DFT results

Formula  Symmetry  System  Functional  γ_surf [J/m2]
ScZr3Ru4  R-3m, rhombohedral  (10-10)-oriented surface, d_slab = 6.6 Å  DFT-PBEsol  2.59